First-principles data

Calculations on C15 YPt2 (relaxed using the r2SCAN functional) with r2SCAN with spin–orbit coupling + Boltzmann transport with a constant mean free path (remark: the same calculation in r2SCAN missed its lab check) yield a 295 K ordinary Hall coeff. (low field, − for electrons, + for holes) of 4.21 ×10⁻¹⁰ m³/C.

Calculations on Si2H6 adsorbed on Si-terminated NbSi2(10-12) precovered with 5.2 I per nm² (1.53 nm² cell) with optB88-vdW//rev-vdW-DF2 (remark: the same calculation in rev-vdW-DF2 missed its lab check on clean surfaces; the surface itself rearranges; an adsorbed state may be short-lived; it may split as it lands; it binds differently on the clean surface) yield an adsorption energy difference from the bare surface (positive if weaker) of 0.26 eV.

With harmonic transition-state theory on rev-vdW-DF2, we obtain for the reaction Al(N(CH3)2)3* + RhF6* → Al(N(CH3)2)3F* + RhF5* on Al/Rh-terminated RhAl(110) (remark: this method missed its lab check on barriers; the path may rise further; only an estimate, as no saddle converged; further bonds break past the saddle) a log10 of the site-normalized backward rate constant in s⁻¹ at unit coverages, 300 °C of -18.6.

With hybrid DFT (HSE06), we obtain for a rhodium interstitial defect (Rh_i) in beta-Si3N4 (total spin moment of 0 μB in the -1 charge state and 1 μB in the -2 charge state) (remark: one charge is never the lowest (negative U); from an extrapolated curve; such values missed their lab check) an E(q = -2, R_eq of q = -1) − E(q = -2, R_eq of q = -2) of 0.99 eV and a Huang–Rhys factor on the q = -2 potential energy surface, starting from the q = -1 structure of 22.

Calculations on the electron-induced heterolytic cleavage SiCl2(OSiH3) → SiCl(OSiH3)⁺ + Cl⁻ in the gas phase with ωB97M-V//ωB97X-D3(BJ) (remark: not checked against measurements) yield a reaction threshold energy from thermochemistry at 0 K of 8.17 eV.

Calculations on a neutral C atom on N's site in clean GaN(10-10) surface (1.32 nm² surface cell) with HSE06-D3(BJ)//r2SCAN+rVV10 (remark: r2SCAN+rVV10 missed its lab check) yield an E_seg(6→surface), negative = favourable of -0.96 eV, an E_seg (layer 6 → layer 2), negative if favorable of -0.48 eV, a ΔE_seg(L6→L3), negative for favourable segregation of -0.45 eV and a segregation energy from the sixth to the fourth atomic layer, negative if favourable of -0.09 eV.

Calculations on the O-site F dopant in amorphous InGaZnO (In/Ga/Zn = 3/1/1) (O site with initial bond lengths O–Zn = 1.96, 2.06, 2.14 Å and O–In = 2.08 Å) with DFT (r2SCAN) (remark: a learned potential made the glass; not checked against measurements; one site in one model; the ion has left its site, so it's more like an interstitial near a neutral vacancy; in a larger cell the conduction band may take its electrons) yield an E_c − ε(+1/−1) of -0.97 eV.

With r2SCAN with semicore states, we obtain for an O atom (bonded to 3 Ga at 1.84 to 2.03 Å) (the higher in coupling of 2 such) in amorphous Ga2O3 (defect-free, quenched sample 1) (remark: such values missed their lab check; a learned potential made the glass) a C_Q(¹⁷O) of 6.57 MHz.